Computed values

We ran PET-OMat-S+D3(BJ) (machine-learned potential) on WMoSe4 (P-6m2) (+4.5% biaxial strain in the (0001) plane, other dimensions held) (remark: without LO-TO splitting) and found that its ω_max(Γ) is 331 cm⁻¹.
When MoSe₂Te₂W (No. 187) (+2.4% biaxial strain in the (0001) plane) is calculated with LDA (remark: without LO-TO splitting), the ω_max(Γ) is 328 cm⁻¹.
When ScB2N3 (P3m1) is calculated with rev-vdW-DF2 (remark: doubtful: the average over energy may be far from the value at the Fermi level itself, and can even change the other way), the density of states N(E) averaged over approximately E_F ± 0.4 eV is 0.423 states/eV per atom.
We ran LDA on HfS₈Zr₃ (No. 121) and found that its hole effective mass (harmonic mean over directions) is 0.377 m0.
We ran SCAN on Hf₂KTe₆Y (No. 38) (remark: doubtful: it includes the strain energy of another functional's geometry) and found that its E_f is -0.82 eV per atom.
We ran r2SCAN+rVV10 on STe₂V₂ (No. 187) (remark: doubtful: it includes the strain energy of another functional's geometry) and found that its E_f is -0.58 eV per atom.
We ran LDA on Zr3O (R32) (-1% uniaxial strain along [11-20]) and found that its unit-cell parameter a is 5.549 Å, its c is 30.74 Å, its crystallographic density D_x is 7.094 g/cm³, its average nearest-neighbor distance is 2.223 Å, its shortest bond length from Zr to its first coordination sphere is 2.216 Å and its longest Zr bond length in the first coordination shell is 2.238 Å.
When SnSiO4 (F-43m) is calculated with r²SCAN (remark: doubtful), the hole effective mass (harmonic mean over directions) is 2.579 m0.
When AuCu2 (I4/mmm) (-0.5% uniaxial strain along [110]) is calculated with PBEsol, the density of states N(E) averaged over approximately E_F ± 0.2 eV is 0.302 states/eV per atom, the mean magnitude of the group velocity on the Fermi surface is 10.30 10⁵ m/s, the E(ε) − E(0) is 0.126 meV atom⁻¹ and the stress along the uniaxial loading direction (positive for tension) is -0.587 GPa.
When HfZr4N5 (I4/m) is calculated with SCAN, the density of states N(E) averaged over approximately E_F ± 0.2 eV is 0.336 states/eV per atom.
When a sheet of S₂W (+4.5% uniaxial strain along a shortest lattice vector) is calculated with PBE, the E(ε) − E(0) is 22.08 meV atom⁻¹ and the uniaxial stress (tension positive) is 5.151 N/m.
We ran PBE on Ge₂Li₂MgSn (No. 160) (+1.6% biaxial strain in the (0001) plane) and found that its unit-cell parameter a is 4.572 Å, its c is 21.90 Å, its crystallographic density D_x is 3.796 g/cm³, its average nearest-neighbor distance is 2.696 Å, its shortest bond length from Sn to its first coordination sphere is 2.682 Å and its longest Sn bond length in the first coordination shell is 3.324 Å.
When HfO₉Pb₃Ti₂ (No. 65) (at 4 GPa) is calculated with PBEsol, the V/N is 12.4 Å³ per atom.
When HfO₅W (No. 5) is calculated with r²SCAN, the E_f is -2.93 eV per atom.
We ran LDA on In₄SSeTe₂ (No. 156) (-3% biaxial strain in the (0001) plane) and found that its electron band mass is 0.06 m0.
When Sc3InGa2N6 (P3m1) is calculated with PBEsol, the electron band mass is 0.45 m0.